- amorphous InGaZnO4, O atom (bonded to 2 In and 1 Ga; 3.87 Å from the defect) at an O vacancy holding two H (charge +2; as one H on metal and a hydroxyl; the missing O was bonded to 2 In, 1 Ga and 1 Zn; nearest metals Ga at 2.0 Å, In at 2.2 Å, Zn at 2.5 Å, In at 2.5 Å and Zn at 3.2 Å): r²SCAN (remark: such values missed their lab check; a learned potential made the glass) ¹⁷O C_Q 4.53 MHz, EFG asymmetry parameter η 0.42